DFT results

Calculations on a freestanding nanowire (growth direction [001], diameter 0.49 nm) of Ta2Si (ditantalum silicide) [I4/mcm] (6 atoms/cell, cell formula Ta4Si2) with PBEsol + non-self-consistent spin-orbit coupling on rescaled r2SCAN geometries (remark: run without spin, though it may be magnetic) yield a density of states at the Fermi level of 0.912 states/(eV atom).
Calculations on the band of the bend of OH bonded to Ga (the higher in wavenumber of 2 such; one mode per cell) at the reacting site after the step O-H* + O-AlMe2* → (O)2AlMe* + CH4 (earlier: AlMe3 monomer binds at O-H and loses Me as CH4) on a-InGaZnO4 terminated by OH at an areal density of 6.9 nm⁻² (simulation cell of 1.2 nm²) with PBEsol (remark: such values missed their lab check in r2SCAN+rVV10; one small patch, and a learned potential made the glass; another conformer than in r2SCAN+rVV10; the product may have lower forms) yield a harmonic frequency of 1032 1/cm.